DFT results

According to r²SCAN, the fcc copper (111) junction with a 7-atomic-plane Ti-terminated rock-salt TiN(111) liner (listed from the bottom up, matched at 13:9:13 surface cells, strained by up to 1%, each crystal's close-packed rows turned from the last one's by 14° then 14°, the two leads aligned) (remark: this method missed its lab check; an idealized interface) has a work of adhesion between the TiN and the upper Cu of 3.70 J m⁻². At the r²SCAN level, the structure with 4 atomic layers of bcc niobium (110) sandwiched between fcc copper (111) leads (listed from the bottom up, matched at 14:10:14 surface cells, strained by up to 2.1%, each crystal's close-packed rows turned from the last one's by 9° then 9°, the two leads aligned) (remark: this method missed its lab check; an idealized interface) shows a W_ad (Nb/upper Cu) of 3.23 J m⁻². According to GGA-PBEsol, the Ta-terminated rock-salt TaN(111) / C54 TiSi2(001) junction (listed from the bottom up, matched at 7:3 surface cells, strained by up to 0.3%, each crystal's close-packed rows turned from the last one's by 18°, with a the shortest axis and c the longest) (remark: the same calculation in r2SCAN missed its lab check; an idealized interface) has a work of adhesion between TaN (bottom) and TiSi₂ (top) of 4.57 J m⁻². According to GGA-PBEsol, the bcc Mo(110) / Pmmn Cu3Al(100) junction (listed from the bottom up, matched at 10:3 surface cells, strained by up to 1.1%, each crystal's close-packed rows turned from the last one's by 5°) (remark: the same calculation in r2SCAN missed its lab check; an idealized interface) has a work of adhesion between the lower Mo and the upper Cu₃Al of 3.88 J m⁻². According to RPBE, the hcp Ru(0001) / Zr-terminated P6/mmm Zr4Al3(10-10) junction (listed from the bottom up, matched at 14:3 surface cells, strained by up to 2.3%, close-packed rows parallel) (remark: the same calculation in r2SCAN missed its lab check; an idealized interface; a lower structure may exist) has a work of adhesion between the lower Ru and the upper Zr₄Al₃ of 3.93 J m⁻². At the r²SCAN level, the fcc Cu(111) / Al4-terminated Pnma Al3Ni(011) junction (listed from the bottom up, matched at 20:2 surface cells, strained by up to 2.1%, each crystal's close-packed rows turned from the last one's by 7°) (remark: this method missed its lab check; an idealized interface) shows a work of adhesion between the lower Cu and the upper Al₃Ni of 2.61 J m⁻². At the GGA-PBEsol level, the fcc Cu(111) / C11b MoSi2(110) junction (listed from the bottom up, matched at 3:1 surface cells, strained by up to 1.7%, close-packed rows parallel) (remark: the same calculation in r2SCAN missed its lab check; an idealized interface) shows a work of adhesion between the lower Cu and the upper MoSi₂ of 3.14 J m⁻². According to r²SCAN, the interface between fcc Cu(111) and CsCl-type NiAl(110) (listed from the bottom up, matched at 20:9 surface cells, strained by up to 2%, each crystal's close-packed rows turned from the last one's by 14°) (remark: this method missed its lab check; an idealized interface) has a work of adhesion between the lower Cu and the upper NiAl of 2.78 J m⁻².